an isolated pair of neutral Y and Sn atoms, lowest electronic state found, spin-unrestricted
functional: scalar-relativistic PBE0
remark: unlike r2SCAN's
net number of unpaired spins at a separation of 2.6 Å: 3